* V<sub>2</sub>CdO<sub>4</sub> in Cmcm, no. 63: r2SCAN (remark: not the ground state; doubtful: it relaxed to a cell whose proportions differ from the given one's by over 8%) bulk modulus B<sub>0</sub> 203 GPa
* TaWIrNi5 in Amm2: r2SCAN bulk modulus B<sub>0</sub> 271 GPa
* Al<sub>5</sub>AgNi in R3m, no. 160: PET-OMat-S (machine-learned potential) bulk modulus B<sub>0</sub> 90 GPa
* PtCu6 in R-3: EAM (force field) bulk modulus B<sub>0</sub> 145 GPa
* InAlAsSb in P4/mmm, on the lattice of InGaAsSb: PET-MAD-S 1.6 (machine-learned potential) bulk modulus B<sub>0</sub> 60 GPa
* Al<sub>2</sub>Ba<sub>3</sub>Ge<sub>2</sub> in Immm, no. 71: PBEsol bulk modulus B<sub>0</sub> 35 GPa
* Cu<sub>3</sub>CdO<sub>4</sub> in Pm-3n, no. 223: SevenNet-l3i5 (machine-learned potential) bulk modulus B<sub>0</sub> 161 GPa
* Zn5SeTe4 in I-4m2: CAM-B3LYP bulk modulus B<sub>0</sub> 52 GPa